cubic GaCoMo [No. 216] was studied in DFT-PBEsol, where its enthalpy of formation equals -0.1 eV atom⁻¹.